Compound	Space group	Functional	Reflectance at a wavelength of 450 nm [%]	Reflectance at a wavelength of 550 nm [%]	Reflectance at a wavelength of 633 nm [%]	Reflectance at a wavelength of 650 nm [%]
rhombohedral Cu9S5	-	r2SCAN	27	32	32	31
AgMg3Sc4	P4/mmm, No. 123	r2SCAN	54	55	54	54
Ag4In2LaMg	R-3m, No. 166	r2SCAN	52	53	59	60
Cr3Si-type Nb3Pt	-	r2SCAN	67	66	64	65